{"formula": "VBO4", "sg": "No. 82", "xc": "DD-RSH-CAM", "calculated energy by which the lowest direct gap exceeds the band gap with the DD-RSH-CAM functional [eV]": 0.00}